DFT-r2SCAN predicts that an O atom (bonded to 4 Zn at 1.94 to 1.97 Å) in amorphous Ga-Zn-O with Ga:Zn = 1:5 (pristine structure from quench run 7) (remark: such values missed their lab check; a learned potential made the glass) has a quadrupole coupling C_Q of ¹⁷O of 1.62 MHz and a field-gradient asymmetry η of 0.60. rev-vdW-DF2 predicts that an ordered monolayer of the thiol C18H38S (R-SH → RS* + ½ H2, R = octadecyl) on bare NiAl(110) (3.46 molecules per nm², 2 per cell) (remark: this kind of calculation missed its lab check; such changes were mostly too negative) has a change in work function on coating of -1.30 eV. DFT-PBEsol predicts that the band of the symmetric Si-C stretch of CH3 bonded to Si (one mode per cell) at the reacting site after the step O-H* + SiMe3(NMe2) → O-SiMe3* + HNMe2 on hydroxylated monoclinic ZrO2(001), with 7.5 bridging OH per nm² (1.1 nm² cell) (remark: not checked against measurements; the product may have lower forms; rough, from few k-points) has an infrared intensity (per cell, summed over both in-plane directions) of 1.4 km/mol. binary-encounter-Bethe (BEB) theory on G0W0 levels//ωB97X-D3(BJ) gives gaseous CMe (name: methylcarbon) (remark: not checked against measurements) a total electron-impact ionization cross section at 70 eV of 5.26 Å², a total electron-impact ionization cross section at 100 eV of 5.09 Å², a total electron-impact ionization cross section at 200 eV of 3.99 Å², a total electron-impact ionization cross section at 500 eV of 2.32 Å² and a total electron-impact ionization cross section at 1000 eV of 1.40 Å². HSEsol predicts that a beryllium atom occupying a silicon lattice site neighboring a beryllium atom occupying a silicon lattice site (Be_Si–Be_Si) in 4H-carborundum (lowest-energy configuration for each charge state) (remark: not checked against measurements) has a lowest principal value of the elastic dipole (positive if it expands the crystal) (charge 0) of -7.6 eV, a middle principal value of the elastic dipole (positive if it expands the crystal) (charge 0) of -2.0 eV and a highest principal value of the elastic dipole (positive if it expands the crystal) (charge 0) of 6.2 eV. ωB97X-D3(BJ) predicts that gaseous Rh(SiH2Cl)(C2H4)2(acac)Cl (acac: acetylacetonate) has a dipole moment of 4.97 D. HSE06 + one-dimensional multiphonon theory predicts that Cu on Al's site in α-Al2O3 [R-3c] (net spin 1 μB at charge -1 and 0 μB at charge -2) (remark: such values missed their lab check badly, and real capture can be far faster) has a direct multiphonon capture cross-section at 300 K (electron capture at charge -1) of 9.3e-23 cm², a direct multiphonon capture cross-section at 150 K (electron capture at charge -1) of 6.2e-24 cm², a direct multiphonon capture cross-section at 450 K (electron capture at charge -1) of 6.6e-22 cm², a direct multiphonon capture coefficient at 300 K (electron capture at charge -1) of 1.8e-15 cm³/s and an activation energy of the capture cross-section near 300 K (electron capture at charge -1) of 0.12 eV. ωB97M-V/SMD//B3LYP-D4 gives the aqueous cleavage of the Si-N bond of SiF3-N(SiH3)2 (a cluster model of silicon nitride) by HF2⁻ (6 further explicit waters, etchant at 1 mol/L, associative path) (remark: this method missed its lab check) a Gibbs energy of the fourth transition state relative to the separated reactants (Si-N breaks, 25 °C) of -46.0 kJ/mol and a Gibbs energy of the product complex relative to the separated reactants (25 °C) of -61.8 kJ/mol. r2SCAN ΔSCF gives a vacancy on the sulfur sublattice neighboring an aluminum atom occupying a zinc lattice site (V_S–Al_Zn) in zinc-blende ZnS (charge -1, atom: Al with 3 S at 2.32 to 2.43 Å and 1 Zn at 2.49 Å, part of the defect) (remark: such values missed their lab check, which had only other elements) a core-level Al 2p binding-energy shift (relative to Al on Zn's site at charge +1) of -1.81 eV, an initial-state part of the Al 2p shift (relative to Al on Zn's site at charge +1) of -1.47 eV and a final-state (screening) part of the Al 2p shift (relative to Al on Zn's site at charge +1) of -0.34 eV. r2SCAN ΔSCF on r2SCAN+rVV10 geometries gives a Cl atom (bonded to N of the surface) of reacted ClF3 (split into Cl (on N) and 3 × F (on Si)) on adsorbate-free β-Si3N4(0001) (0.67 nm⁻² coverage) (remark: not checked against measurements; the surface is metastable, as it has a lower form; other products may be lower; less sure, as electrons probably drifted into a level that the hole pulls down) a core-level Cl 2p3/2 binding-energy shift (relative to Cl bonded to 3 F in gaseous ClF3) of -6.55 eV and a final-state (screening) part of the Cl 2p3/2 shift (relative to Cl bonded to 3 F in gaseous ClF3) of -2.62 eV. transition-state theory on RPBE with r2SCAN+rVV10's prefactor predicts that isolated Ta_ad on W(110) (biaxial tension, ε = 3%) (remark: not checked against measurements) has a rate per path of hopping in the easiest direction (25 °C) of 0.13 s⁻¹, a rate per path of hopping in the easiest direction (100 °C) of 55 s⁻¹, a rate per path of hopping in the easiest direction (250 °C) of 54000 s⁻¹ and a rate per path of hopping in the easiest direction (400 °C) of 2.4e+06 s⁻¹. r2SCAN+rVV10//rev-vdW-DF2 gives the reaction Ru(C2H5)Cp(CO)2(g) + 14 H2O(g) → Ru(s) + 7 CO2(g) + 2 CO(g) + 19 H2(g) (remark: this method missed its lab check, putting depositions too far uphill) an electronic reaction energy of 9.87 eV, a reaction free energy with each gas at 1 bar (200 °C) of -0.44 eV, a reaction free energy with each gas at 1 bar (300 °C) of -1.86 eV and a reaction free energy with each gas at 1 bar (400 °C) of -3.34 eV. harmonic transition-state theory on RPBE//rev-vdW-DF2 predicts that the reaction Ni(PF3)* → Ni* + PF3* on Al-terminated Ni2Al3(10-11) (remark: an adsorbate has partly split; the barrier may be too low, as DFT didn't follow the whole path; an earlier saddle may be higher) has a log10 of the backward rate constant in s⁻¹ (300 °C, per site at unit coverages) of 4.2. CCSD(T)//ωB97X-D3(BJ) predicts that the CoI(CO)2⁻ + CO channel of dissociative attachment to CoI(CO)3 in the gas phase (remark: not checked against measurements; some of this molecule's thresholds have a large triples correction; a ground state's spin is unsure) has a thermochemical threshold energy at 0 K of -1.03 eV. r2SCAN ΔSCF on r2SCAN+rVV10 geometries predicts that an N atom (in C8H26HfN4; bonded to H, 2 C and Hf; donating an H bond to O; one of 2 alike) of reacted Hf(NMe2)4 (turned into C8H26HfN4 (with H2 from the slab, on O)) on a-Ta2O5 (4.7 OH/nm²) (0.79 nm⁻² coverage) (remark: not checked against measurements; one small patch, and a learned potential made the glass; the surface is metastable, as it has a lower form; other products may be lower) has a core-level N 1s binding-energy shift (relative to N bonded to 2 C and Hf in gaseous Hf(NMe2)4) of 1.88 eV, an initial-state part of the N 1s shift (relative to N bonded to 2 C and Hf in gaseous Hf(NMe2)4) of 2.37 eV and a final-state (screening) part of the N 1s shift (relative to N bonded to 2 C and Hf in gaseous Hf(NMe2)4) of -0.49 eV. HSE06 + transition-state theory with a kT/h prefactor gives an O vacancy near the interface of nitrided SiO2 on the polar faces of 4H-SiC (0.6 Å into the amorphous SiO2 from interface 2, the C face, (000-1), of 4H-SiC against nitrided SiO2, total charge 0, reaction: Si-C + H2 → Si-H + H-C) (remark: one path at one site in one model; not checked against measurements) a log10 of the zero-point-corrected reverse rate per second (at 125 °C) of -17.5 and a log10 of the zero-point-corrected reverse rate per second (at 400 °C) of -4.9.